{"compound": "ordered ReS0.75Se1.25", "space_group": "P3m1", "system": "on the lattice of W4S3Se5", "method": "PBEsol+SOC", "magnetic moment [μB per atom]": 0.00}
{"compound": "FeWF6", "space_group": "Fm-3m", "method": "LDA+U", "magnetic moment [μB per atom]": 0.25}
{"compound": "AuMnS2", "space_group": "R-3m", "system": "on the lattice of AuCoS2", "method": "LDA+SOC", "magnetic moment [μB per atom]": 0.50}
{"compound": "Mn2FeZn", "space_group": "P4/mmm", "method": "AM05", "magnetic moment [μB per atom]": 1.55}
{"compound": "Mo-Co compound MoCo5", "space_group": "P-62m", "method": "mBEEF", "remark": "doubtful", "magnetic moment [μB per atom]": 1.07}
{"compound": "erbium lutetium vanadium oxide ErLuV2O8", "space_group": "I-4", "method": "DFT-HSE06", "magnetic moment [μB per atom]": 0.25}
{"compound": "MnTiF6 (manganese hexafluorotitanate)", "space_group": "Fm-3m", "system": "+1% uniaxial strain along [111]", "method": "DFT-PBEsol", "magnetic moment [μB per atom]": 0.62}
{"compound": "gadolinium titanium oxide Gd3TiO", "space_group": "P-4m2", "method": "DFT-PBEsol", "remark": "doubtful", "magnetic moment [μB per atom]": 0.00}